DFT results

O-precovered Mo(321) (10.8 × 10¹⁴ O cm⁻²): H2* → 2 H*, A = 1.11 nm²
functional: harmonic transition-state theory on optB88-vdW//rev-vdW-DF2
remark: the same calculation in rev-vdW-DF2 missed its lab check on clean surfaces' barriers
log10 of the forward rate constant in s⁻¹ (200 °C): 10.7
log10 of the forward rate constant in s⁻¹ (300 °C): 11.1
log10 of the forward rate constant in s⁻¹ (400 °C): 11.3
log10 of the reaction probability per collision from the gas (300 °C, if the layer doesn't block it): -0.2

the reaction Ru(dmbd)(CO)3* → Ru(CH3C(CH)C(CH2)CH3)(CO)3* + H* on Ru(10-15) precovered with 11.8 H per nm², 1.69 nm² cell, dmbd: 2,3-dimethylbutadiene
functional: harmonic transition-state theory on rev-vdW-DF2
remark: this method missed its lab check on clean surfaces' barriers; an adsorbed state may be short-lived; it may split as it lands; may be too fast, as any rise to the separated fragments isn't counted
log10 of the forward rate constant in s⁻¹ (200 °C): 4.7
log10 of the forward rate constant in s⁻¹ (300 °C): 6.0
log10 of the forward rate constant in s⁻¹ (400 °C): 6.9

reaction SiH2Cl2* → SiH2Cl* + Cl* on Si-terminated CoSi2(111) precovered with 2.7 Me-amd per nm², 1.49 nm² cell, Me-amd: N,N'-dimethylacetamidinate
functional: harmonic transition-state theory on rev-vdW-DF2
remark: this method missed its lab check on clean surfaces' barriers; the layer has a lower arrangement that the search missed; the barrier may be too low, as DFT didn't follow the whole path
log10 of the forward rate constant in s⁻¹ (200 °C): 10.3
log10 of the forward rate constant in s⁻¹ (300 °C): 10.6
log10 of the forward rate constant in s⁻¹ (400 °C): 10.8

SiHF3(ads) → SiHF2(ads) + F(ads) on clean Si-terminated ZrSi2(021), axes c < a < b
functional: harmonic transition-state theory on RPBE//rev-vdW-DF2
remark: DFT didn't follow the whole path
log10 of the forward rate constant in s⁻¹ (200 °C): 1.7
log10 of the forward rate constant in s⁻¹ (300 °C): 3.3
log10 of the forward rate constant in s⁻¹ (400 °C): 4.4
log10 of the backward rate constant in s⁻¹ (300 °C, per site at unit coverages): 1.5
log10 of the reaction probability per collision from the gas (300 °C): -12.7

reaction Si2Cl6* → SiCl2SiCl3* + Cl* on Si-terminated IrSi(011) (axes b < a < c) precovered with 7.6 Cl per nm², A = 1.57 nm²
functional: harmonic transition-state theory on optB88-vdW//rev-vdW-DF2
remark: the same calculation in rev-vdW-DF2 missed its lab check on clean surfaces' barriers; the layer rearranges into a higher form than its reference, and a lower one may exist; may be too fast, as any rise to the separated fragments isn't counted
log10 of the forward rate constant in s⁻¹ (200 °C): -16.2
log10 of the forward rate constant in s⁻¹ (300 °C): -11.4
log10 of the forward rate constant in s⁻¹ (400 °C): -8.0
log10 of the reaction probability per collision from the gas (300 °C, if the layer doesn't block it): -23.3

reaction Cu(CH3C(O)CHC(CH2)O)(P(CH3)3)* → Cu(P(CH3)3)* + CH3C(O)CHC(CH2)O* on Al/Cu-terminated θ-CuAl2(101)
functional: harmonic transition-state theory on optB88-vdW//rev-vdW-DF2
remark: the same calculation in rev-vdW-DF2 missed its lab check on barriers; the saddle has no imaginary mode on a rigid slab; DFT didn't follow the whole path; an earlier saddle may be higher
log10 of the forward rate constant in s⁻¹ (200 °C): 9.2
log10 of the forward rate constant in s⁻¹ (300 °C): 9.9
log10 of the forward rate constant in s⁻¹ (400 °C): 10.4
log10 of the backward rate constant in s⁻¹ (300 °C, per site at unit coverages): 3.8

reaction AlH3(N(CH3)3)* → AlH3* + N(CH3)3* on Al/Rh-terminated RhAl(110) precovered with 15.8 Al per nm², A = 1.01 nm²
functional: harmonic transition-state theory on rev-vdW-DF2
remark: this method missed its lab check on clean surfaces' barriers; the surface itself rearranges; an adsorbed state may be short-lived; the barrier may be too high, as the path starts above the reactants' lowest state; may be too fast, as any rise to the separated fragments isn't counted
log10 of the forward rate constant in s⁻¹ (200 °C): 5.1
log10 of the forward rate constant in s⁻¹ (300 °C): 6.5
log10 of the forward rate constant in s⁻¹ (400 °C): 7.5

Hf(NH)I4* + H* -> Hf(NH)I3* + HI* on Hf/N-terminated HfN (100)
functional: harmonic transition-state theory on optB88-vdW//rev-vdW-DF2
remark: the same calculation in rev-vdW-DF2 missed its lab check on barriers; a much lower path may exist; the path's real top is probably higher; only an estimate, as no saddle converged; a reactant or product has no intact minimum
log10 of the forward rate constant in s⁻¹ (200 °C, per site at unit coverages): -10.3
log10 of the forward rate constant in s⁻¹ (300 °C, per site at unit coverages): -6.2
log10 of the forward rate constant in s⁻¹ (400 °C, per site at unit coverages): -3.3

C2H4–H bond-breaking step C2H5* → C2H4* + H* on Al-terminated D023-ZrAl3(110)
functional: harmonic transition-state theory on r2SCAN+rVV10//rev-vdW-DF2
remark: the same calculation in rev-vdW-DF2 missed its lab check on barriers
log10 of the forward rate constant in s⁻¹ (200 °C): 0.6
log10 of the forward rate constant in s⁻¹ (300 °C): 2.7
log10 of the forward rate constant in s⁻¹ (400 °C): 4.2
log10 of the backward rate constant in s⁻¹ (300 °C, per site at unit coverages): 3.7

the reaction SiICH3* → CH3* + SiI* on Si-terminated HfSi(210) (axes b < c < a)
functional: harmonic transition-state theory on RPBE//rev-vdW-DF2
log10 of the forward rate constant in s⁻¹ (200 °C): -3.7
log10 of the forward rate constant in s⁻¹ (300 °C): -0.8
log10 of the forward rate constant in s⁻¹ (400 °C): 1.3
log10 of the backward rate constant in s⁻¹ (300 °C, per site at unit coverages): 8.1

reaction AlH(EtCp)* → AlH* + (EtCp)* on Al/Co-terminated CoAl(110)
functional: harmonic transition-state theory on rev-vdW-DF2
remark: this method missed its lab check on barriers; an adsorbate's ring lies on the surface, and has nearly left its metal; no saddle, and the path may rise further
log10 of the forward rate constant in s⁻¹ (200 °C): 5.3
log10 of the forward rate constant in s⁻¹ (300 °C): 6.8
log10 of the forward rate constant in s⁻¹ (400 °C): 7.8

reaction Ru(chd)(CO)3* → Ru(CO)3* + chd* on Al-terminated RuAl(100) precovered with 16.1 H per nm², 1.61 nm² cell, chd: 1,3-cyclohexadiene
functional: harmonic transition-state theory on rev-vdW-DF2
remark: this method missed its lab check on clean surfaces' barriers; a lower path may have been missed; only an estimate, as no saddle converged; may be too fast, as any rise to the separated fragments isn't counted
log10 of the forward rate constant in s⁻¹ (200 °C): 1.1
log10 of the forward rate constant in s⁻¹ (300 °C): 3.4
log10 of the forward rate constant in s⁻¹ (400 °C): 5.1
log10 of the reaction probability per collision from the gas (300 °C, if the layer doesn't block it): 0.0

reaction Ir(hfac)(CO)2* + O* → Ir(CF3C(O)CC(CF3)O)(CO)2* + OH* on Ir(211) precovered with 5.5 O per nm², 1.82 nm² cell, hfac: hexafluoroacetylacetonate
functional: harmonic transition-state theory on optB88-vdW//rev-vdW-DF2
remark: the same calculation in rev-vdW-DF2 missed its lab check on clean surfaces' barriers; the layer rearranges into a higher form than its reference, and a lower one may exist; the search may have missed a lower arrangement of the layer; may be too fast, as any rise to the separated fragments isn't counted
log10 of the forward rate constant in s⁻¹ (200 °C, per site at unit coverages): 5.3
log10 of the forward rate constant in s⁻¹ (300 °C, per site at unit coverages): 6.7
log10 of the forward rate constant in s⁻¹ (400 °C, per site at unit coverages): 7.7

the reaction Si3H8* → SiH3SiH2SiH2* + H* on Ni-terminated δ-Ni2Si(100) (axes b < a < c) precovered with 13.4 Si per nm², 1.05 nm² cell
functional: harmonic transition-state theory on optB88-vdW//rev-vdW-DF2
remark: the same calculation in rev-vdW-DF2 missed its lab check on clean surfaces' barriers; the surface itself rearranges
log10 of the forward rate constant in s⁻¹ (200 °C): 4.7
log10 of the forward rate constant in s⁻¹ (300 °C): 5.9
log10 of the forward rate constant in s⁻¹ (400 °C): 6.8
log10 of the backward rate constant in s⁻¹ (300 °C, per site at unit coverages): -3.9
log10 of the reaction probability per collision from the gas (300 °C): -4.6

splitting of chemisorbed CH3Cl into adsorbed CH3 and a chlorine adatom on Si-terminated Mo5Si3(110)
functional: harmonic transition-state theory on RPBE//rev-vdW-DF2
remark: the reactant is unbound in this method, so this means little
log10 of the forward rate constant in s⁻¹ (200 °C): 11.1
log10 of the forward rate constant in s⁻¹ (300 °C): 11.6
log10 of the forward rate constant in s⁻¹ (400 °C): 12.0

the reaction SiH2Cl2* → SiH2Cl* + Cl* on Co/Si-terminated CoSi(100) precovered with 3.4 CO per nm², 1.17 nm² cell
functional: harmonic transition-state theory on rev-vdW-DF2
remark: this method missed its lab check on clean surfaces' barriers; the barrier may be too high, as the path starts above the reactants' lowest state
log10 of the forward rate constant in s⁻¹ (200 °C): 5.9
log10 of the forward rate constant in s⁻¹ (300 °C): 7.1
log10 of the forward rate constant in s⁻¹ (400 °C): 8.0
log10 of the backward rate constant in s⁻¹ (300 °C, per site at unit coverages): 4.9
log10 of the reaction probability per collision from the gas (300 °C, if the layer doesn't block it): 0.0

surface reaction TaCl(a) → Ta(a) + Cl(a) over Al-terminated Al3Ta(110) precovered by Al at 17.2 per nm², A = 1.4 nm²
functional: harmonic transition-state theory on RPBE//rev-vdW-DF2
remark: the surface itself rearranges; a lower path, on which other bonds change too, may exist
log10 of the forward rate constant in s⁻¹ (200 °C): -2.7
log10 of the forward rate constant in s⁻¹ (300 °C): 0.0
log10 of the forward rate constant in s⁻¹ (400 °C): 1.8

the reaction Ti(N(CH3)2)2Cl2* → Ti(CH3NCH2)(N(CH3)2)Cl2* + H* on Al-terminated Al3Ti(110) precovered with 8.6 Cl per nm², 1.4 nm² cell
functional: harmonic transition-state theory on optB88-vdW//rev-vdW-DF2
remark: the same calculation in rev-vdW-DF2 missed its lab check on clean surfaces' barriers; the surface itself rearranges; may include a further rebuilding of the surface; the layer is metastable; may be too fast, as any rise to the separated fragments isn't counted
log10 of the forward rate constant in s⁻¹ (200 °C): -0.5
log10 of the forward rate constant in s⁻¹ (300 °C): 1.7
log10 of the forward rate constant in s⁻¹ (400 °C): 3.2
log10 of the reaction probability per collision from the gas (300 °C, if the layer doesn't block it): -9.0

transfer of one iodine atom from CH3CH2I* to the surface, leaving C2H5*, on Rh(111) initially covered with 1.9 EtCp groups/nm², A = 1.57 nm²
functional: harmonic transition-state theory on optB88-vdW//rev-vdW-DF2
remark: the same calculation in rev-vdW-DF2 missed its lab check on clean surfaces' barriers
log10 of the forward rate constant in s⁻¹ (200 °C): 10.0
log10 of the forward rate constant in s⁻¹ (300 °C): 10.6
log10 of the forward rate constant in s⁻¹ (400 °C): 11.0
log10 of the backward rate constant in s⁻¹ (300 °C, per site at unit coverages): 0.0

reaction ScCp3* → Sc(cyclo[CCHCHCHCH])Cp2* + H* on Al/Sc-terminated Al3Sc(111) precovered with 2.5 CH3CH(CH2)CH3 per nm², A = 2.03 nm²
functional: harmonic transition-state theory on rev-vdW-DF2
remark: this method missed its lab check on clean surfaces' barriers; may be too fast, as any rise to the separated fragments isn't counted
log10 of the forward rate constant in s⁻¹ (200 °C): 8.6
log10 of the forward rate constant in s⁻¹ (300 °C): 9.2
log10 of the forward rate constant in s⁻¹ (400 °C): 9.7

reaction H2* → 2 H* on Si-terminated PtSi(011) (axes b < a < c) precovered with 5.1 H per nm², A = 1.58 nm²
functional: harmonic transition-state theory on optB88-vdW//rev-vdW-DF2
remark: the same calculation in rev-vdW-DF2 missed its lab check on clean surfaces' barriers
log10 of the forward rate constant in s⁻¹ (200 °C): 1.8
log10 of the forward rate constant in s⁻¹ (300 °C): 3.2
log10 of the forward rate constant in s⁻¹ (400 °C): 4.2
log10 of the backward rate constant in s⁻¹ (300 °C, per site at unit coverages): 8.4
log10 of the reaction probability per collision from the gas (300 °C, if the layer doesn't block it): -8.5

reaction NH3* + I* → NH2* + HI* on Ni/Si-terminated NiSi(010) (axes b < a < c)
functional: harmonic transition-state theory on optB88-vdW//rev-vdW-DF2
remark: the same calculation in rev-vdW-DF2 missed its lab check on barriers
log10 of the forward rate constant in s⁻¹ (200 °C, per site at unit coverages): -0.9
log10 of the forward rate constant in s⁻¹ (300 °C, per site at unit coverages): 1.6
log10 of the forward rate constant in s⁻¹ (400 °C, per site at unit coverages): 3.4
log10 of the backward rate constant in s⁻¹ (300 °C, per site at unit coverages): 11.0

reaction AlH3(N(CH3)3)* → AlH2(N(CH3)3)* + H* on Al/Ni-terminated NiAl(110) precovered with 3.0 (EtCp) per nm², A = 1.64 nm²
functional: harmonic transition-state theory on RPBE//rev-vdW-DF2
remark: may be too fast, as any rise to the separated fragments isn't counted
log10 of the forward rate constant in s⁻¹ (200 °C): 13.0
log10 of the forward rate constant in s⁻¹ (300 °C): 13.1
log10 of the forward rate constant in s⁻¹ (400 °C): 13.1

Si2Cl6* dissociation to 2 SiCl3* on the Si termination of NbSi2(10-12), precovered with 5.2 Br per nm², A = 1.53 nm²
functional: harmonic transition-state theory on RPBE//rev-vdW-DF2
remark: the surface itself rearranges; the barrier may be too low, as DFT didn't follow the whole path; may be too fast, as any rise to the separated fragments isn't counted; the reactant is unbound in this method, so this means little
log10 of the forward rate constant in s⁻¹ (200 °C): -8.8
log10 of the forward rate constant in s⁻¹ (300 °C): -5.1
log10 of the forward rate constant in s⁻¹ (400 °C): -2.5